Task: estimate the r2SCAN meta-GGA result for InZr3 [Pm-3m, cubic].
Answer: Raman scattering efficiency S of the strongest mode 0 ×10⁻⁹ per cm per sr and summed Raman efficiency ΣS_i (all peaks) 0 ×10⁻⁹ per cm per sr